Computed values

* Pt2Si (I4/mmm), in tension along [001], other stresses relaxed: DFT (r2SCAN) (remark: past the first instability in r2SCAN) stored elastic energy at 32.5% elongation 603.1 meV per atom, stored elastic energy at 35% elongation 676.9 meV per atom, stored elastic energy at 37.5% elongation 751.1 meV per atom, stored elastic energy at 40% elongation 825.1 meV per atom, stored elastic energy at 42.5% elongation 898.8 meV per atom, stored elastic energy at 45% elongation 971.7 meV per atom
* cobalt (P6_3/mmc, #194), (0001)[2-1-10] shear loading, all other σij = 0: DFT-PBEsol (remark: past the first instability in PBEsol) deformation energy (12.2% strain in shear) 47.4 meV per atom, deformation energy (14% strain in shear) 59.1 meV per atom, deformation energy (14.9% strain in shear) 65.1 meV per atom, deformation energy (16.2% strain in shear) 74.1 meV per atom, deformation energy (17.5% strain in shear) 83.0 meV per atom
* indium(III) arsenide (F-43m, #216), (111)[-1-12] shear loading, all other σij = 0: DFT (r2SCAN) deformation energy (21% strain in shear) 102.6 meV per atom, deformation energy (24.5% strain in shear) 139.9 meV per atom, deformation energy (28% strain in shear) 181.4 meV per atom, deformation energy (31.5% strain in shear) 224.8 meV per atom, deformation energy (35% strain in shear) 268.7 meV per atom, deformation energy (38.5% strain in shear) 310.5 meV per atom
* gallium antimonide (F-43m, #216), uniaxial strain ⊥ (111), zero transverse strain: DFT (r2SCAN) stored elastic energy at 1.2% elongation 1.4 meV per atom, stored elastic energy at 3% elongation 8.5 meV per atom, stored elastic energy at 6% elongation 32.5 meV per atom, stored elastic energy at 9% elongation 68.8 meV per atom, stored elastic energy at 12% elongation 114.4 meV per atom, stored elastic energy at 15% elongation 165.2 meV per atom
* tantalum trialuminide (I4/mmm, #139), D0₂₂ structure, hydrostatic tension: DFT (r2SCAN) elastic strain energy per atom at an average linear strain of 12% 637.4 meV per atom, elastic strain energy per atom at an average linear strain of 14% 818.3 meV per atom, elastic strain energy per atom at an average linear strain of 16% 1008.0 meV per atom, elastic strain energy per atom at an average linear strain of 18% 1203.5 meV per atom, elastic strain energy per atom at an average linear strain of 20% 1401.3 meV per atom
* BP (F-43m), in tension along [110], other stresses relaxed: DFT (r2SCAN) (remark: past the first instability in r2SCAN) stored elastic energy at 22.5% elongation 452.3 meV per atom, stored elastic energy at 25% elongation 527.0 meV per atom, stored elastic energy at 27.5% elongation 601.5 meV per atom, stored elastic energy at 30% elongation 675.1 meV per atom, stored elastic energy at 32.5% elongation 747.3 meV per atom
* indium(III) nitride (P6_3mc, #186), wurtzite, uniaxial tension along [10-10], all other stress components relaxed: DFT (r2SCAN) stored elastic energy at 1% elongation 0.8 meV per atom, stored elastic energy at 2.5% elongation 4.8 meV per atom, stored elastic energy at 5% elongation 19.2 meV per atom, stored elastic energy at 7.5% elongation 43.0 meV per atom, stored elastic energy at 10% elongation 75.5 meV per atom, stored elastic energy at 12.5% elongation 115.8 meV per atom
* strontium fluoride (Fm-3m, #225), fluorite phase, (001)[110] shear deformation with the remaining strain components free to relax: DFT (r2SCAN) deformation energy (1.4% strain in shear) 0.3 meV per atom, deformation energy (3.5% strain in shear) 2.0 meV per atom, deformation energy (7% strain in shear) 8.0 meV per atom, deformation energy (10.5% strain in shear) 17.9 meV per atom, deformation energy (14% strain in shear) 31.5 meV per atom, deformation energy (17.5% strain in shear) 48.4 meV per atom
* palladium silicide (P-62m, #189), Fe2P-type, uniaxial tension along [2-1-10], other stress components relaxed: DFT (r2SCAN) stored elastic energy at 13.8% elongation 49.6 meV per atom, stored elastic energy at 14.3% elongation 52.8 meV per atom, stored elastic energy at 15% elongation 56.8 meV per atom, stored elastic energy at 17.5% elongation 70.4 meV per atom
* nickel trialuminide (Pnma, #62), cementite structure with lattice parameters c < a < b, uniaxial tensile stress in the [010] direction, transverse stresses relaxed: DFT (r2SCAN) stored elastic energy at 1% elongation 0.7 meV per atom, stored elastic energy at 2.5% elongation 4.5 meV per atom, stored elastic energy at 5% elongation 18.1 meV per atom, stored elastic energy at 7.5% elongation 37.7 meV per atom, stored elastic energy at 10% elongation 60.7 meV per atom
* GaN (P63mc), ordered alloy with Si on 1 of 8 Ga sites, wurtzite structure, neutral Ga7SiN8 cell of symmetry P3m1, in tension along [0001], other stresses relaxed: DFT (r2SCAN) stored elastic energy at 1% elongation 1.0 meV per atom, stored elastic energy at 2.5% elongation 6.4 meV per atom, stored elastic energy at 5% elongation 25.3 meV per atom, stored elastic energy at 7.5% elongation 54.6 meV per atom, stored elastic energy at 10% elongation 91.6 meV per atom, stored elastic energy at 11.9% elongation 121.9 meV per atom
* silicon dioxide (P4_2/mnm, #136), rutile structure, uniaxial tensile stress along [110]: DFT (r2SCAN) stored elastic energy at 1% elongation 1.4 meV per atom, stored elastic energy at 2.5% elongation 8.2 meV per atom
* intermetallic Ru2Al3 (I4/mmm, #139), Os2Al3 structure, sheared on the (110) plane in the [1-10] direction, all other stresses zero: DFT (r2SCAN) deformation energy (18.6% strain in shear) 149.1 meV per atom, deformation energy (19.2% strain in shear) 158.5 meV per atom, deformation energy (20.1% strain in shear) 170.0 meV per atom, deformation energy (21% strain in shear) 181.1 meV per atom
* trinickel silicide (Pm-3m, #221), L1_2 structure, uniaxial tension along [110], all other stress components relaxed: DFT (r2SCAN) (remark: past the first instability in r2SCAN) stored elastic energy at 12.5% elongation 88.2 meV per atom
* iridium monosilicide (Pnma, #62), MnP-type phase, cell edges b < a < c, stretched along [001] with zero transverse and shear stresses: DFT (r2SCAN) stored elastic energy at 1% elongation 0.9 meV per atom, stored elastic energy at 2.5% elongation 5.9 meV per atom, stored elastic energy at 5% elongation 23.0 meV per atom, stored elastic energy at 7.5% elongation 49.9 meV per atom, stored elastic energy at 10% elongation 85.5 meV per atom, stored elastic energy at 12.5% elongation 128.2 meV per atom
* InP (P63mc), wurtzite structure, in shear on (0001) along [2-1-10], other stresses relaxed: DFT (r2SCAN) deformation energy (1.4% strain in shear) 0.4 meV per atom, deformation energy (3.5% strain in shear) 2.8 meV per atom, deformation energy (7% strain in shear) 11.0 meV per atom, deformation energy (10.5% strain in shear) 24.5 meV per atom, deformation energy (14% strain in shear) 43.0 meV per atom, deformation energy (17.5% strain in shear) 65.9 meV per atom
* MoS2 (P63/mmc), 2H polytype, in shear on (0001) along [2-1-10], other stresses relaxed: r2SCAN+rVV10 deformation energy (1.4% strain in shear) 0.2 meV per atom, deformation energy (3.5% strain in shear) 1.0 meV per atom, deformation energy (5.2% strain in shear) 2.1 meV per atom, deformation energy (6.1% strain in shear) 2.7 meV per atom, deformation energy (7% strain in shear) 3.4 meV per atom, deformation energy (7.9% strain in shear) 4.0 meV per atom
* dimolybdenum carbide (Pbcn, #60), ζ-Fe2N-type structure (a < c < b), uniaxial tension along [001], other stresses relaxed: DFT (r2SCAN) stored elastic energy at 1% elongation 1.5 meV per atom, stored elastic energy at 2.5% elongation 9.1 meV per atom, stored elastic energy at 5% elongation 34.6 meV per atom, stored elastic energy at 7.5% elongation 73.8 meV per atom, stored elastic energy at 10% elongation 123.7 meV per atom, stored elastic energy at 12.5% elongation 180.9 meV per atom
* chromium disilicide (P6_222, #180), C40 structure, uniaxial tension along [10-10], all other stress components relaxed: DFT (r2SCAN) stored elastic energy at 1% elongation 1.5 meV per atom, stored elastic energy at 2.5% elongation 8.7 meV per atom, stored elastic energy at 5% elongation 31.8 meV per atom, stored elastic energy at 7.5% elongation 65.2 meV per atom, stored elastic energy at 10% elongation 105.8 meV per atom, stored elastic energy at 12.5% elongation 150.7 meV per atom
* tantalum mononitride (P-62m, #189), ε phase, uniaxial tension along [0001], other stresses relaxed: DFT (r2SCAN) (remark: past the first instability in r2SCAN) stored elastic energy at 20% elongation 557.5 meV per atom, stored elastic energy at 22.5% elongation 671.4 meV per atom, stored elastic energy at 25% elongation 790.6 meV per atom, stored elastic energy at 27.5% elongation 914.1 meV per atom, stored elastic energy at 30% elongation 1041.0 meV per atom, stored elastic energy at 32.5% elongation 1169.9 meV per atom
* ruthenium metal (P6_3/mmc, #194), ordered alloy formed by replacing 1 out of every 16 Ru atoms with Ni, Ru15Ni (P-6m2), uncharged cell, stretched in the [0001] direction with all other strains free to relax: DFT (r2SCAN) (remark: run without spin, though a magnetic state lies lower at the highest stress) stored elastic energy at 10.8% elongation 207.0 meV per atom, stored elastic energy at 12.5% elongation 256.9 meV per atom, stored elastic energy at 15% elongation 329.0 meV per atom